First-principles data

pristine RuAl(110), ordered monolayer of the alkyne C14H26 (R-C≡CH → RCC* + ½ H2, R = dodecyl), 3.99 molecules per square nanometre, with 1 in the computational cell by rev-vdW-DF2 (remark: this kind of calculation missed its lab check; r2SCAN+rVV10's magnetism here may be an artefact; such changes were mostly too negative) → change in work function on coating -0.74 eV